First-principles data

compound, space group, case, theory, remark, result
bare Ru(0001), -, "band of the antisymmetric In-C stretch of CH3 bonded to In (one mode per cell) at the reacting site after the step InMe3 → InMe2* + Me*, 1.0 nm² cell", rev-vdW-DF2, the product may have lower forms, average length of the stretching bonds 2.206 Å
"dissociation of adsorbed MoO2Cl2 into adsorbed MoOCl2 and O on H-covered, Si-terminated tetragonal MoSi2(112) (7.3 H nm⁻²)", -, 1.24 nm² cell, harmonic transition-state theory on rev-vdW-DF2, "this method missed its lab check on clean surfaces' barriers; the surface itself rearranges; the layer rearranges into a higher form than its reference, and a lower one may exist; may be too fast, as any rise to the separated fragments isn't counted", "common logarithm of the reaction probability per surface collision from the gas phase at 300 °C, layer blocking not included 0.0"
wurtzite AlN, P63mc, "Zn on Al's site next to Zn on Al's site, charge -1, spin 1/2, about Cs symmetry, nucleus: N with 4 Al at 1.88 to 1.90 Å, 2.95 Å from the atom with the most spin, mean of 2 alike", DFT-HSE06, -, ¹⁴N principal hyperfine coupling constant (smallest in magnitude) -0.22 MHz; principal component of A(¹⁴N) with the second-largest magnitude -0.24 MHz; principal ¹⁴N hyperfine coupling constant of largest magnitude 3.16 MHz; core spin-polarisation contribution to the ¹⁴N Fermi contact term -0.99 MHz
wurtzite GaN, P63mc, "Mn on Ga's site next to a vacancy of N, charge +1, spin 2, about Cs symmetry, nucleus: Mn with 3 N at 1.92 to 1.93 Å, part of the defect and with the most spin", PBEsol on HSE06 geometries, "transition-metal guests' couplings missed their lab check; the orbital term is left out, and may be large", isotropic ⁵⁵Mn HFC a_iso -18.0 MHz; axial hyperfine constant b(⁵⁵Mn) (A∥ = A_iso + 2b) 17.8 MHz
"SiH3 adsorbate on RhSi(011) in the MnP structure type (axis setting b < a < c), Si-terminated and precovered with 8.8 Cl atoms per nm²", -, 1.58 nm² cell, optB88-vdW//rev-vdW-DF2, the same calculation in rev-vdW-DF2 missed its lab check on clean surfaces, "formation energy (reference species: SiH4(g), H2(g)) -0.72 eV"
hexagonal La2O3 with a bare (0001) surface, -, "F atom (in F5Mo; bonded to Mo, and to 2 La of the surface; F-Mo 1.93 Å, F-surface La 2.84 to 2.87 Å; one of 2 alike) of reacted MoF6 (split into F5MoO (with O from the slab, on La) and F (on La)), coverage 0.83 per nm²", r2SCAN ΔSCF on r2SCAN+rVV10 geometries, "not checked against measurements; other products may be lower; a little less sure, as it converged slowly", F 1s core-level shift (CLS) from the line of F bound to Mo in gas-phase MoF6 -2.26 eV; final-state component ΔE_final of the F 1s shift from F bonded to Mo in MoF6 gas -1.04 eV
beta-Si3N4, -, "vanadium-on-Si substitution, charge 0, spin 1/2, about Cs symmetry, nucleus: N with 2 Si at 1.71 to 1.72 Å and 1 V at 1.84 Å, 1.84 Å from the atom with the most spin, mean of 3 alike", r2SCAN on HSE06 geometries, in a test radical the isotropic part was over 25% off the all-electron value, isotropic part of the nitrogen-14 hyperfine tensor -5.76 MHz; nitrogen-14 anisotropic hyperfine parameter (A∥ − a)/2 -1.50 MHz
4H-SiC, P63mc, "pair made of a S-on-C substitution and an As-on-Si substitution, 4H polytype, charge +1, on the Si site with 4 C at 1.89 to 1.90 Å and the C site with 4 Si at 1.88 to 1.90 Å", DFT-r2SCAN, such values missed their lab check, "initial-state C 1s core-level shift (CLS) in binding energy vs. pristine bulk, mean over 3 atoms 2.3 Å from the defect centre 0.87 eV; initial-state Si 2p core-level shift (CLS) in binding energy vs. pristine bulk, mean over 3 atoms 2.9 Å from the defect centre 0.92 eV; initial-state C 1s core-level shift (CLS) in binding energy vs. pristine bulk, mean over 4 atoms 3.4 Å from the defect centre 0.57 eV; initial-state Si 2p core-level shift (CLS) in binding energy vs. pristine bulk, mean over 3 atoms 3.6 Å from the defect centre 0.32 eV; initial-state C 1s core-level shift (CLS) in binding energy vs. pristine bulk, mean over 3 atoms 4.1 Å from the defect centre 0.20 eV"
amorphous gallium zinc oxide with an atomic Ga:Zn ratio of 5:1, -, "Ga atom (bonded to 5 O; 3.25 Å from the defect) at interstitial H (charge -1; as H on metal; nearest metals Ga at 1.6 Å, Zn at 2.2 Å, Zn at 2.8 Å, Ga at 2.9 Å and Ga at 3.0 Å)", DFT-r2SCAN, such values missed their lab check; a learned potential made the glass; usually not the lowest form at this charge, ⁷¹Ga quadrupole coupling C_Q (eQV_zz/h) 20.3 MHz; electric-field-gradient (EFG) asymmetry η 0.13
"Ge(100) 2×1 with each dimer SH-capped on one atom and H-capped on the other, the SH-capped atoms all on the same side of the row", -, "etch step (*Ge)2(*GeH)Ge(SH) + HF(g) + H2O(g) → (*Ge)(*GeH)GeF(SH) + *GeH + H2O(g) (HF breaking the Ge-Ge back bond, with H2O as the proton's relay), at a site where one Ge atom starts bonded to S at 2.26, Ge at 2.45, Ge at 2.46, Ge at 2.50 Å, 1.28 nm² cell", HSE06-D3(BJ)//r2SCAN+rVV10, not checked against measurements, "total co-adsorption energy of the two molecules in the initial state, negative for binding -1.02 eV; reaction energy ΔE = E(separated products) − E(separated reactants) 0.60 eV; overall reaction energy at the most favorable site found, separated reactants to separated products 0.38 eV; energy of the adsorbed products relative to the separated reactants, before desorption 0.15 eV"
ordered Ga0.75Al0.25P, P-43m, "N-on-P substitution, an ordered alloy", DFT-HSE06, -, only stable charge state 0.00 e
Ru substituting for Al at the (211) twin boundary of θ-CuAl2, -, 1.36 solute atoms per nm², r2SCAN + Landauer transport, this method missed its lab check on pure metals' clean boundaries; may include another fault beside the boundary; may not be converged, ΔγGB (specific resistance change from the clean GB) 0.164 fΩ m²; area-normalized resistance 1.08 fΩ m²; average probability of electron reflection 50.7 %; ballistic Landauer conductance per unit area 0.4699 ×10¹⁵ S/m²